Calculated properties

Within r2SCAN, a (010)-oriented surface of GeSiN2O (No. 8) (7.5-Å-thick slab) (remark: doubtful: it includes the strain energy of another functional's geometry) is found to have a γ_surf of 2.09 J m⁻². The (11-20) surface of GaAlPSb (R3m) (6.2 Å film) was studied in LDA, where its IP equals 5.25 eV. Within PBEsol, a neutral Si antisite on the Ge site (Si_Ge) (site 6 of 6) in ordered Ge0.75Si0.25 (No. 156) (supercell size: 32 atoms, chemical potential limit: Si-rich) is found to have a defect formation enthalpy ΔHf of 0.08 eV. Within HSEsol, matlockite-type BaFCl is found to have a computed largest gap near EF of 6.721 eV and a computed HOMO-LUMO energy gap ΔEHL of 6.721 eV. The (001) surface of NiFe (P2/m) (22.6 Å film) was studied in EAM (force field), where its γ_surf equals 1.33 J m⁻². Within rev-vdW-DF2, a (010)-oriented surface of HfMo (No. 65) (14.7-Å-thick slab) is found to have a WF of 4.16 eV. A (11-20)-oriented surface of Al3P2As (No. 156) (9.8-Å-thick slab) was studied in PBE, where its electron affinity χ equals 4.66 eV. Within LAK, a (11-20)-oriented surface of MgCd3ZnTe5 (No. 160) (6.8-Å-thick slab) is found to have an IP of 5.49 eV. Within PBEsol, Sn2GeSiO8 (Pmmm) is found to have a heat of formation of -1.86 eV per atom. A (10-10)-oriented surface of CsC8 (No. 191) (4.3-Å-thick slab) was studied in LDA, where its computed band gap equals 0.00 eV. When bulk CsC8 (phase not stated) is measured, the band gap is 0 eV (a metal, no gap). Within r²SCAN+D3(BJ), an Al substitutional on Zn (Al_Zn) (site 4 of 4) in ordered Mg0.375Zn0.625O (No. 8) (on 1 of 10 sublattice sites) is found to have an energy of substitution of -2.40 eV. A neutral S vacancy (V_S) (site 1 of 2) in ordered PbS0.6Se0.4 (No. 12) (30-atom host supercell) was studied in HSE06@PBE, where its computed largest gap near EF equals 0.514 eV and its computed HOMO-LUMO energy gap ΔEHL equals 0.514 eV. Within PET-OMat-S (machine-learned potential), Zr2VN3 (No. 164) is found to have a c44 of 161.2 GPa, a polycrystalline Poisson's ratio ν (Hill average) of 0.274, an aggregate compressional wave velocity VP of 7.648 km/s, a transverse acoustic velocity vT in polycrystalline form of 4.266 km/s and a Debye temperature (elastic) of 634.5 K. A (110)-oriented surface of rock salt PbTe (No. 225) (9.3-Å-thick slab) was studied in HSE06@PBE, where its computed min. direct gap equals 1.475 eV. When bulk PbTe (rocksalt, Fm-3m) is measured, the smallest direct gap is 0.32 eV (300 K). Within PET-OMat-S (machine-learned potential), a (001)-oriented surface of ordered Hf0.5Zr0.5O2 (No. 14) (5.4-Å-thick slab) is found to have a γ_surf of 1.20 J m⁻². A (110)-oriented surface of Ge (H-passivated thin film, t = 10.1 Å) was studied in PBEsol, where its distance between the slab's top and bottom atomic planes, not counting H equals 7.951 Å and its shortest distance between non-H atoms equals 2.441 Å. Within LDA, a neutral Cu interstitial defect (Cu_i) in GaBP2 (No. 160) (+1.6% equibiaxial strain in (0001) ∥ cubic {111}, supercell size: 28 atoms, pure elemental reservoirs) (remark: doubtful: it includes the strain energy of another functional's geometry) is found to have a defect formation enthalpy ΔHf of 1.55 eV. Within PBEsol, a (100)-oriented surface of SnSi2CGe2 (No. 44) (5.6-Å-thick slab) is found to have a D(E) averaged from about 0.2 eV below to about 0.2 eV above EF of 0.304 states/eV per atom. Within PBEsol, a (100)-oriented surface of HfNiGeSi (No. 31) (5.8-Å-thick slab) is found to have a γ_surf of 1.46 J m⁻². Within vdW-DF-C09, a neutral Al vacancy (V_Al) in Sc2GaAlO6 (No. 146) (40-atom supercell, referenced to the pure elements) (remark: doubtful: it includes the strain energy of another functional's geometry) is found to have a defect formation enthalpy ΔHf of 12.96 eV. A (001)-oriented surface of ε-FeSi (No. 198) (11.1-Å-thick slab) was studied in r2SCAN (remark: doubtful), where its WF equals 4.61 eV. Within PBEsol, V substituting for Cd in MgCdTe2 (R3m) (under +0.75% of biaxial strain in the (0001) plane ({111} on the underlying cubic axes), 14.3% V) is found to have a lattice parameter a of 4.613 Å, a c lattice constant of 22.17 Å, an average distance from the impurity site to the 4 nearest atoms of 2.706 Å and an atomic volume change ΔΩ/Ω0 of -0.198 %. Within PBE, Ge substituting for As (site 1 of 4) in Ga2NAs (P3m1) (25% Ge) is found to have a lattice parameter a of 3.597 Å, a c lattice constant of 24.56 Å, an average distance from the impurity site to the 4 nearest atoms of 2.453 Å and an atomic volume change ΔΩ/Ω0 of -0.881 %. A (001)-oriented surface of Sc2AlN3 (No. 71) (9.2-Å-thick slab) was studied in PBE, where its ⟨dNN⟩ equals 2.062 Å, its slab thickness d between the centres of the outermost atoms equals 7.459 Å and its shortest interatomic distance equals 1.963 Å. Within PBE+D3(BJ), WTiS2Te2 (No. 187) is found to have a D(E) averaged from about 0.4 eV below to about 0.4 eV above EF of 0.516 states/eV per atom, a spin polarisation near the Fermi level of 8.26 % and a maximum atom-resolved spin moment of 0.204 μB. Within PBEsol, NbNiAl2 (No. 119) is found to have a lattice parameter a of 3.773 Å, a c lattice constant of 8.095 Å, a density ρ of 5.923 g/cm³, a ⟨dNN⟩ of 2.668 Å and a shortest interatomic distance of 2.668 Å. HfTi3S2O6 (No. 12) was studied in SevenNet-l3i5 (machine-learned potential), where its heat of formation equals -2.48 eV per atom. A (111)-oriented surface of CaF2-type PtAl2 (13.6-Å-thick slab) was studied in revPBE (remark: doubtful), where its D(E) averaged from about 0.2 eV below to about 0.2 eV above EF equals 0.453 states/eV per atom. Within AM05, an In substitutional on Ti (In_Ti) in rutile TiO2 (No. 136) (on 1 of 8 sublattice sites) (remark: doubtful: it includes the strain energy of another functional's geometry) is found to have an energy of substitution of 6.76 eV. Within PET-MAD-S 1.6 (machine-learned potential), a (11-20)-oriented surface of CdHgBe2S4 (No. 156) (3.7-Å-thick slab) is found to have a γ_surf of 0.15 J m⁻². Within WC, a (110)-oriented surface of Ru2FeSn (No. 225) (6.5-Å-thick slab) is found to have a D(E) averaged from about 0.2 eV below to about 0.2 eV above EF of 1.063 states/eV per atom, a spin polarisation near the Fermi level of 10.89 % and a maximum atom-resolved spin moment of 2.957 μB. A (001)-oriented surface of Pt (17.9-Å-thick slab) was studied in rVV10 (remark: doubtful: it includes the strain energy of another functional's geometry), where its γ_surf equals 2.06 J m⁻². As measured, Pt (Fm-3m) has a mean surface energy of 2.28 J/m² (at the melting point).